Simulation summary

formula & symmetry & functional & remark & result \\
\hline
Mg2Ni(SeO3)2Cl2 & C2/m & r2SCAN+U & - & absolute value of the nuclear quadrupole coupling constant of chlorine 10.9 MHz; highest NQR transition frequency for Cl 6.13 MHz \\
CaVB4 & P6/mmm & r2SCAN & - & DOS at E$_{F}$ 0.39 per eV per atom \\
rubidium potassium lead sulfide (RbKPbS$_{2}$) & C2/m & r2SCAN+rVV10 & - & energy above the hull (EAH) 92 meV/atom; crystal binding energy relative to isolated atoms 3.19 eV/atom; density 3.49 g/cc; ΔH$_{f}$ (incl. SOC) -0.959 eV/atom \\
SrCrTeO$_{6}$ & P$\bar{3}$1c & r2SCAN & - & absolute value of the nuclear quadrupole coupling constant of oxygen 6.02 MHz; highest NQR transition frequency for O 1.69 MHz \\
uranium iridium germanide (UIr$_{2}$Ge$_{2}$) & P4/nmm & r2SCAN & - & unscreened Drude plasma frequency ħω_p 2.80 eV; minimum Drude plasma frequency over polarization directions 1.58 eV; lowest plasmon energy 18.24 eV; absorptance averaged over the solar spectrum in the opaque limit 46 %; visible light transmission (VLT) through a 10 nm film 28 %; width of the hyperbolic region 0.00 eV \\
CaPbCrCl6 & Cc & r2SCAN+U+rVV10 & - & saturation magnetic polarisation J$_{s}$ 0.19 T \\
NdPtSn & Pnma & r2SCAN & metallic, and in good metals electrons carry most of the heat & K/G 2.40; longitudinal sound velocity 3.94 km s⁻¹; speed of sound (transverse waves) 2.04 km s⁻¹; Debye sound velocity v$_{D}$ 2.28 km s⁻¹; Debye temperature 238 K; glass limit of κ$_{lat}$ 0.55 W/(m·K) \\
lithium thallium bromide (Li$_{2}$Tl$_{3}$Br$_{5}$) & Immm & r2SCAN shifted to the HSE06 gap+SOC & - & calculated excess of the optical onset over the energy gap 0.46 eV; direct absorption onset at α = 10 μm⁻¹ 3.83 eV; direct contribution to the absorption coefficient at 589 nm 0.00 per μm; maximum theoretical PV efficiency for a 0.5-micrometer-thick absorber (direct absorption only) 3.6 % \\
SrAuSn2 & Cmcm & r2SCAN & - & reflectance dip wavelength 560 nm; reflectivity at the dip wavelength 44 % \\
Sc-Pd-Ga-Sn compound Sc$_{2}$Pd$_{4}$GaSn & R$\bar{3}$m & r2SCAN & - & calculated energy gap 0.00 eV \\
tetragonal Pd2CeGe2 & I4/mmm & r2SCAN & - & net magnetic moment μ 0.00 μ_B/atom \\
Ca2Ir3AlSi4 & P-4m2 & r2SCAN & - & average volume per atom 17.0 A^3/atom \\